DFT results

rev-vdW-DF2 gives the Si2H6 adsorption complex on clean Mo(110) (coverage 0.89 per nm², intact) (remark: partly dissociated, with a bond stretched by over 18%; at best metastable, as a reacted form is lower in r2SCAN+rVV10) a shortest Si_ads–Mo_surf bond distance of 2.49 Å.